Simulation summary

## bare (001) surface of monoclinic ZrO2, surface Zr atom (bonded to 6 O, and to Cl of the adsorbate; 1.1 Å below the adsorbate-free surface's top heavy atom) beside reacted SiMe3Cl (split into C3H9Si (on O) and Cl (on Zr)), θ = 0.93 nm⁻²
r2SCAN on r2SCAN+rVV10 geometries results
remark: the surface is metastable, as it has a lower form; other products may be lower
ground-state QTAIM charge of Zr: 2.61 e
Bader charge on core-ionised Zr, counting the hole's positive charge: 2.64 e